First-principles data

With SevenNet-l3i5+D3(BJ) (machine-learned potential), we obtain for Mg2Ga3AlO8 (space group R-3m) an atomic volume of 10.3 Å^3/atom. With RPBE, we obtain for tetragonal Li4MgBi3 (space group I4/mmm, #139) an atomic volume of 24.0 Å^3/atom.